Simulation summary

Crystal, Symmetry, Case, Theory, Remark, Result
InGaZnO4, P2/m, "O_i-Hf_In, Ga and Zn arranged in rows, +1 charge state, slightly distorted from Cs to C1 symmetry", HSE06 at r2SCAN's lattice, -, O–O bond length at the defect 1.422 Å
ZnO, -, "point defect O_i, defect charge +1, C1 point symmetry", RPBE at r2SCAN's lattice, -, O–O bond length at the defect 1.411 Å
monoclinic Ga2O3, -, "point defect O_i, defect charge +1, O site with CN = 3, C1 point symmetry", HSE06 at r2SCAN's lattice, -, O–O bond length at the defect 1.299 Å
TiN(111) with a complete O monolayer at the would-be N positions and 1/3 ML of H bound to O, -, "O atom (bonded to O, and to Ti of the surface; one of 2 alike) of intact adsorbed O2, 1.08 nm⁻² coverage", r2SCAN+rVV10, "an idealized termination; at best metastable, as a reacted form is lower; a bond of the surface opens", "O–O bond length 1.45 Å; length of the O-Ti bond to the substrate 1.84 Å; height along the surface normal, measured from the adsorbate-free slab's topmost heavy atom 2.5 Å"
clean (101)-oriented anatase-type TiO2 surface, -, "surface O atom (bonded to O and 3 Ti; 0.5 Å below the adsorbate-free surface's top heavy atom; one of 2 alike) beside reacted F2 (split into 2 × F (on Ti)), 0.86 nm⁻² coverage", r2SCAN+rVV10, other products may be lower, O–O bond length 1.46 Å; minimum O–Ti bond length 2.12 Å; maximum O–Ti bond length 2.27 Å
ordered Hf0.5Zr0.5O2, Pc, "O_i-Si_Hf, polar orthorhombic phase, alternating Hf and Zr (001) layers, charge state 0, C1 symmetry", PBEsol at r2SCAN's lattice, the structure may be metastable in r2SCAN, O–O bond length at the defect 1.429 Å; ⟨d(Si–O)⟩ over 3 O neighbors of the defect Si 1.784 Å
rutile SnO2, P42/mnm, "interstitial O, charge 0, C2 symmetry", PBEsol at r2SCAN's lattice, -, O–O bond length at the defect 1.495 Å
pristine Rh(111), -, "O atom (bonded to O, and to Rh of the surface; one of 2 alike) of intact adsorbed O3, 1.01 nm⁻² coverage", r2SCAN+rVV10, "at best metastable, as a reacted form is lower", "O–O bond length 1.45 Å; length of the O-Rh bond to the substrate 1.97 Å; height along the surface normal, measured from the adsorbate-free slab's topmost heavy atom 1.9 Å"